DFT results

C in place of one Si atom 0.3 Å below the Si-terminated C49-TiSi2(021) surface, axes a < c < b, C relaxes off the site by rev-vdW-DF2 (remark: the real surface would probably be partly covered by its own adatoms) -> C height above the topmost atoms of the clean surface -1.03 Å, C off-centering distance 1.86 Å, closest carbon–silicon contact distance 1.91 Å, closest carbon–titanium contact distance 2.02 Å, net charge on carbon (Bader partitioning) -1.94 e, largest atomic displacement in the host lattice 0.23 Å